Task: estimate the DD-RSH-CAM result for B at the Ga position in α-Ga2O3 (#167) (remark: this charge state isn't settled).
Answer: nearest-neighbour B–O distance, charge state +4 1.39 Å, displacement of B from the lattice site in charge state +4 0.98 Å, nearest-neighbour B–O distance, charge state +3 1.41 Å, displacement of B from the lattice site in charge state +3 0.93 Å, nearest-neighbour B–O distance, charge state +1 1.40 Å and displacement of B from the lattice site in charge state +1 0.80 Å

Q: What does LDA give for a 3-layer stack of MoSe2 in AbA BcB CbC stacking (sites lettered from the bottom, anions in capitals) (remark: not checked against measurements)?
A: The mean on-site electrostatic potential of layer 2 with respect to that of layer 1 (layers labeled from the bottom) is -51.7 mV and the mean on-site electrostatic potential of layer 3 with respect to that of layer 2 (layers labeled from the bottom) is -16.1 mV.

Task: estimate the CCSD(T)//ωB97X-D3(BJ) result for Cl atom elimination from LaCl3(C2H4) upon gas-phase electron capture to leave the LaCl2(C2H4)⁻ anion (remark: not checked against measurements).
Answer: thermochemical threshold E_th(0 K) 3.04 eV

Q: What does r²SCAN give for Hf0.5Zr0.5O2 (polar orthorhombic Pca2₁) doped with In on 12.5% of the cation sublattice and charge-balanced by vacancies on 3.12% of O sites (fully relaxed Hf14Zr14In4O62 supercell, one special quasi-random structure) (remark: not checked against measurements)?
A: The mean high-frequency relative permittivity is 4.77.

Task: estimate the PBEsol on r²SCAN geometries result for Os on Au's site at the intrinsic stacking fault on (111) in Au (#225) (remark: not checked against measurements; this method finds another magnetic state).
Answer: segregation energy at the site closest to the fault plane (negative = bound) 0.132 eV and segregation energy at the lowest-energy site near the fault (negative = bound) 0.007 eV

Task: estimate the PBEsol result for rutile TiO2–GeO2 with (100) superlattice ordering (2 and 2 cation planes in turn, stress-free, space group Pmn21, the ideal rutile cell's axes) (remark: not checked against measurements; undoped rutile TiO2 comes out much too soft).
Answer: average polar displacement of Ti along a 0.000 Å, mean Ti polar displacement along the b axis 0.035 Å, mean Ti polar displacement along the c axis 0.000 Å and point-charge polarization with formal ionic charges 6.2 μC/cm²

Q: What does transition-state theory on rev-vdW-DF2//r²SCAN+rVV10 give for H2 adsorbed on a full inhibitor layer of bis(dimethylamino)dimethylsilane (bound by SiMe2(NMe2)2 + H* → SiC4H12N* + C2H7N; 1.7 per nm²) on a-HfO2 slab with 6.7 surface OH per nm² (1.19 nm² supercell) (remark: r2SCAN+rVV10 missed its lab check on layers' densities and losses; one patch of a glass that a learned potential made)?
A: The lg(k_des/s⁻¹), molecular desorption, T = 150 °C is 12.2, the lg(k_des/s⁻¹), molecular desorption, T = 250 °C is 12.2, the lg(k_des/s⁻¹), molecular desorption, T = 350 °C is 12.2 and the lg(k_des/s⁻¹), molecular desorption, T = 450 °C is 12.1.

Q: What does r²SCAN give for an In atom (bonded to 5 O; 2.88 Å from the defect) at an O vacancy holding two H (charge +2; as one H on metal and a hydroxyl; the missing O was bonded to 2 In, 1 Ga and 1 Zn; nearest metals Ga at 1.8 Å, In at 2.2 Å, Zn at 2.5 Å, In at 2.5 Å and In at 3.6 Å) in amorphous multicomponent oxide with In, Ga and Zn cations in a mole ratio of 2:3:1 (remark: such values missed their lab check, which had only other elements; a learned potential made the glass; the sign means little, as η is near 1)?
A: The C_Q(¹¹⁵In) is -76 MHz and the quadrupole asymmetry parameter η is 0.97.

Task: estimate the ωB97M-V//r²SCAN+rVV10 result for CF4 at the mono-H-terminated Si(110) surface, one H per topmost Si (intact molecule, surface coverage 0.80 nm^-2) (remark: not checked against measurements).
Answer: E_slab+ads − E_slab − E_ads,free -0.15 eV

Task: estimate the B2GP-PLYP-D3(BJ)//ωB97X-D3(BJ) result for the gas-phase dissociation AlMe2Br → AlMe2 + Br (remark: not checked against measurements).
Answer: D_0 4.54 eV

Q: What does PBEsol give for randomly placed interstitial O atoms in Ti (#194) (3.1 defects per 100 lattice sites)?
A: The typical spacing from one oxygen atom to the closest other oxygen atom is 4.88 Å, the typical d_NN(O→Ti) is 2.05 Å and the typical spacing from one titanium atom to the closest other titanium atom is 2.83 Å.

Task: estimate the r²SCAN with HSE06 band edges result for interstitial Cl in 4H-SiC (P63mc) (remark: a lower state may be missing; a charge may not be stable; the host's gap may be too narrow).
Answer: charge-state transition level (+1/0) referenced to the VBM 2.79 eV, charge-state transition level (+1/0) under the CBM 0.34 eV, charge-state transition level (0/-1) referenced to the VBM 2.99 eV and charge-state transition level (0/-1) under the CBM 0.15 eV

Q: What does transition-state theory on HSE06-D3(BJ)//r²SCAN+rVV10 give for the reaction Mo(CO)6 → MoC6O6(NH2)* (in which the surface's Si-N bond parts, with what it took from the surface in brackets) at a full inhibitor layer of acetylacetone (enol) (bound by Hacac + NH2* → C5H7O2* + NH3; 3.4 per nm²), less one molecule per cell, on a-Si3N4 with 4.3 NH2/nm² and 4.3 NH/nm² (lateral cell area 1.16 nm², under 10 Pa of gas) (remark: not checked against measurements; an unconfirmed saddle; its edge-sharing tetrahedra may be unusually reactive; one patch of a glass that a learned potential made; the slab has a lower form; with estimated vibrations)?
A: The log10 of the surface reaction rate constant relative to the adsorbed state, k in s⁻¹, T = 250 °C is -4.3.

Task: estimate the transition-state theory on optB88-vdW//r²SCAN+rVV10 result for the reaction [C3H7O]* + Hf(NMe2)4 → NMe2* + [C3H7O]Hf(NMe2)3 (Hf(NMe2)4 = tetrakis(dimethylamido)hafnium) at a full inhibitor layer of isopropanol (bound by iPrOH → C3H7O* + ½ H2; 4.0 per nm²) on clean (110) surface of tungsten (lateral cell area 1.48 nm², under 10 Pa of gas) (remark: not checked against measurements; a structure isn't fully relaxed; from a constrained structure, not a true saddle; includes a rearrangement of the surface; the top may be a constrained point on the way into the layer; with estimated vibrations).
Answer: log10 of the surface reaction rate constant relative to the adsorbed state, k in s⁻¹, T = 250 °C -13.9

Task: estimate the r²SCAN on r²SCAN+rVV10 geometries result for a C atom (in CH3In; bonded to 3 H and In) of reacted InMe3 (split into CH3In (on Ru) and 2 × CH3 (on Ru)) on pristine ruthenium (0001) substrate (at a coverage of 0.99/nm²) (remark: other products may be lower; the hole is probably overscreened in this small cell; a charge-transfer final state, so the main line may lie higher).
Answer: atoms-in-molecules (AIM) charge on C with the core vacancy present and its charge counted -1.20 e and increase in the adsorbate's Bader electron population with the core hole (an overestimate of the charge transfer) 0.89

Task: estimate the HSE06 result for a Pd interstitial defect in cubic Y2O3 (remark: a lower state may be missing; less sure for a partly filled d or f shell; a charge may not be stable; the carriers may be the host's own; the host's gap may be too narrow; this method missed its lab check).
Answer: charge-state transition level (-2/-3) referenced to the VBM 5.61 eV and charge-state transition level (-2/-3) under the CBM 0.04 eV